## Sn<sub>6</sub>S (tin sulfide) [P-31c]
PBE+D2 results
remark: doubtful
mean density of states in a window of roughly ±0.4 eV centred on E<sub>F</sub>: 0.498 states/eV per atom

## Ti-Co-Ni-Sn compound Ti<sub>4</sub>Co<sub>3</sub>Ni<sub>5</sub>Sn<sub>4</sub> [P-43m], same cell size and shape as V<sub>4</sub>Co<sub>3</sub>Ni<sub>5</sub>Sn<sub>4</sub>
r2SCAN meta-GGA results
remark: doubtful: the average over energy may be far from the value at the Fermi level itself, and can even change the other way
mean density of states in a window of roughly ±0.4 eV centred on E<sub>F</sub>: 0.807 states/eV per atom

## Ta<sub>2</sub>WMoSi<sub>8</sub> (tantalum tungsten molybdenum silicide) [Cmm2], (100) plane strained biaxially by -1%
DFT (PBE) results
mean density of states in a window of roughly ±0.4 eV centred on E<sub>F</sub>: 0.238 states/eV per atom
strain energy E<sub>s</sub>: 4.781 meV per atom
mean in-plane stress σ<sub>∥</sub> (positive = tensile): -5.479 GPa

## GeSi14C [P3m1]
DFT (PBEsol) results
mean density of states in a window of roughly ±0.4 eV centred on E<sub>F</sub>: 0.077 states/eV per atom

## TaNbRu2 [P4mm], at 2 GPa
r2SCAN meta-GGA results
remark: doubtful: the average over energy may be far from the value at the Fermi level itself, and can even change the other way
mean density of states in a window of roughly ±0.4 eV centred on E<sub>F</sub>: 0.762 states/eV per atom

## Sn<sub>2</sub>Te<sub>3</sub>S [Cm], +3% equibiaxial strain in (010), other strain components zero
LAK results
mean density of states in a window of roughly ±0.4 eV centred on E<sub>F</sub>: 0.259 states/eV per atom

## MnFe2Ni9 [Cmmm], at 6 GPa
r2SCAN meta-GGA results
mean density of states in a window of roughly ±0.4 eV centred on E<sub>F</sub>: 0.527 states/eV per atom
spin polarization near the Fermi level: -45.89 %
maximum atom-resolved spin moment: 3.562 Bohr magnetons

## Li7HfO6 [R3]
DFT (PBEsol) results
mean density of states in a window of roughly ±0.4 eV centred on E<sub>F</sub>: 0.393 states/eV per atom

## In<sub>2</sub>CO [P4/mmm]
DFT-LDA results
mean density of states in a window of roughly ±0.4 eV centred on E<sub>F</sub>: 0.167 states/eV per atom

## Cu<sub>5</sub>CdO<sub>6</sub> (copper cadmium oxide) [Cm]
r2SCAN meta-GGA results
mean density of states in a window of roughly ±0.4 eV centred on E<sub>F</sub>: 0.466 states/eV per atom

## CsW<sub>2</sub>O<sub>6</sub> (cesium tungsten oxide) [Fd-3m], (001) plane strained biaxially by -1%
PW91 results
mean density of states in a window of roughly ±0.4 eV centred on E<sub>F</sub>: 0.505 states/eV per atom

## Ru-Pt-Ni-Al compound Ru<sub>4</sub>Pt<sub>2</sub>NiAl<sub>7</sub> [P4mm]
WC results
mean density of states in a window of roughly ±0.4 eV centred on E<sub>F</sub>: 0.447 states/eV per atom